We ran hybrid DFT (HSE06) on F on O's site next to Ti on Hf's site in HfZrO4 [Pc] (polar orthorhombic phase, Hf and Zr in alternate (001) planes, charge 0, spin 1/2, on the O site with 2 Hf and 1 Zr at a mean 2.11 Å, about C1 symmetry, nucleus: O with 1 Ti at 2.08 Å, 2 Zr at 2.12 to 2.24 Å and 1 Hf at 2.22 Å, 2.08 Å from the atom with the most spin) and found that its isotropic ¹⁷O hyperfine coupling a is 2.61 MHz, its axial ¹⁷O hyperfine coupling b (A∥ = a + 2b) is -1.35 MHz, its quadrupole coupling eQVzz/h of ¹⁷O is -1.23 MHz, its field-gradient asymmetry η is 0.44, its net spin on the atom (in its Voronoi cell) is 0.004 electrons and its net p spin on the atom (in its PAW sphere) is -0.004 electrons.

We ran DD-PBE0 on HSE06 geometries on an Ir atom occupying an Al lattice site in α-alumina [R-3c] (charge +3, spin 3/2, about C3 symmetry, nucleus: O with 4 Al at 1.84 to 2.03 Å, 3.49 Å from the atom with the most spin, mean of 3 alike) and found that its isotropic ¹⁷O hyperfine coupling a is -1.38 MHz, its axial ¹⁷O hyperfine coupling b (A∥ = a + 2b) is -1.30 MHz, its quadrupole coupling eQVzz/h of ¹⁷O is 2.11 MHz and its net spin on the atom (in its Voronoi cell) is 0.017 electrons.

We ran DD-PBE0 on HSE06 geometries on a Te atom occupying an O lattice site in m-zirconia (charge +1, spin 1/2, on the O site with 3 Zr at a mean 2.09 Å, about C1 symmetry, nucleus: O with 3 Zr at 2.05 to 2.18 Å, 3.24 Å from the atom with the most spin) (remark: this charge is never the stable one) and found that its isotropic ¹⁷O hyperfine coupling a is -5.58 MHz, its axial ¹⁷O hyperfine coupling b (A∥ = a + 2b) is -2.64 MHz, its quadrupole coupling eQVzz/h of ¹⁷O is -0.80 MHz and its net spin on the atom (in its Voronoi cell) is 0.027 electrons.

When a N atom occupying an O lattice site adjacent to interstitial Na in alpha-quartz silica [P3221] (charge -1, spin 1/2, about C1 symmetry, nucleus: O with 2 Si at 1.59 to 1.71 Å, 1.71 Å from the atom with the most spin) is calculated with DD-PBE0 on HSE06 geometries (remark: this charge is never the stable one), the isotropic ¹⁷O hyperfine coupling a is -139 MHz, the axial ¹⁷O hyperfine coupling b (A∥ = a + 2b) is -18.6 MHz, the quadrupole coupling eQVzz/h of ¹⁷O is -4.64 MHz and the net spin on the atom (in its Voronoi cell) is 0.140 electrons.

When P on Si's site next to a vacancy of Hf in HfSiO4 [I41/amd] (charge 0, spin 1/2, about C1 symmetry, nucleus: O with 1 Si at 1.63 Å and 2 Hf at 2.11 to 2.26 Å, 2.85 Å from the atom with the most spin) is calculated with PBEsol on HSE06 geometries (remark: this charge is never the stable one), the isotropic ¹⁷O hyperfine coupling a is -2.55 MHz, the axial ¹⁷O hyperfine coupling b (A∥ = a + 2b) is -4.05 MHz, the quadrupole coupling eQVzz/h of ¹⁷O is 2.53 MHz and the net spin on the atom (in its Voronoi cell) is 0.024 electrons.

We ran PBEsol on HSE06 geometries on a Mg atom occupying a Hf lattice site adjacent to interstitial Cu in baddeleyite-type hafnium oxide (charge 0, spin 1/2, about C1 symmetry, nucleus: O with 1 Cu at 1.93 Å and 3 Hf at 2.12 to 2.19 Å, 1.93 Å from the atom with the most spin) and found that its isotropic ¹⁷O hyperfine coupling a is -25.0 MHz, its axial ¹⁷O hyperfine coupling b (A∥ = a + 2b) is -16.9 MHz, its quadrupole coupling eQVzz/h of ¹⁷O is -3.11 MHz and its net spin on the atom (in its Voronoi cell) is 0.099 electrons.

We ran hybrid DFT (HSE06) on a Ca atom occupying an Y lattice site adjacent to a Si atom occupying an Y lattice site in cubic yttrium oxide (charge -1, spin 1/2, on the Y site with 6 O at a mean 2.28 Å and the Y site with 6 O at a mean 2.28 Å, about C1 symmetry, nucleus: O with 4 Y at 2.23 to 2.30 Å, 4.25 Å from the atom with the most spin) (remark: this charge is never the stable one) and found that its isotropic ¹⁷O hyperfine coupling a is -17.8 MHz, its axial ¹⁷O hyperfine coupling b (A∥ = a + 2b) is -3.66 MHz, its quadrupole coupling eQVzz/h of ¹⁷O is -1.02 MHz, its field-gradient asymmetry η is 0.39, its net spin on the atom (in its Voronoi cell) is 0.068 electrons and its net s spin on the atom (in its PAW sphere) is 0.002 electrons.

When Fe on Ga's site next to interstitial H in β-Ga2O3 [C2/m] (charge 0, spin 2, on the Ga site with 6 O at a mean 2.00 Å, about C1 symmetry, nucleus: O with 3 Ga at 1.84 to 2.03 Å and 1 Fe at 2.17 Å, 2.17 Å from the atom with the most spin) is calculated with hybrid DFT (HSE06), the isotropic ¹⁷O hyperfine coupling a is -10.5 MHz, the axial ¹⁷O hyperfine coupling b (A∥ = a + 2b) is -2.06 MHz, the net spin on the atom (in its Voronoi cell) is 0.039 electrons, the net s spin on the atom (in its PAW sphere) is 0.005 electrons and the net p spin on the atom (in its PAW sphere) is 0.027 electrons.

We ran DD-PBE0 on HSE06 geometries on As on Ge's site next to a vacancy of Ge in rutile GeO2 [P42/mnm] (charge -2, spin 1/2, about C1 symmetry, nucleus: O with 3 Ge at 1.87 to 1.92 Å, 2.65 Å from the atom with the most spin) and found that its isotropic ¹⁷O hyperfine coupling a is -4.32 MHz, its axial ¹⁷O hyperfine coupling b (A∥ = a + 2b) is -3.84 MHz, its quadrupole coupling eQVzz/h of ¹⁷O is 7.62 MHz and its net spin on the atom (in its Voronoi cell) is 0.018 electrons.

When a Mn atom occupying a Ti lattice site in rutile (titanium dioxide) (charge -2, spin 5/2, about D2h symmetry, nucleus: O with 2 Ti at 1.86 to 1.87 Å and 1 Mn at 2.07 Å, 2.07 Å from the atom with the most spin, mean of 2 alike) is calculated with DD-PBE0 on HSE06 geometries, the isotropic ¹⁷O hyperfine coupling a is -7.09 MHz, the axial ¹⁷O hyperfine coupling b (A∥ = a + 2b) is -0.23 MHz, the quadrupole coupling eQVzz/h of ¹⁷O is -1.65 MHz and the net spin on the atom (in its Voronoi cell) is 0.023 electrons.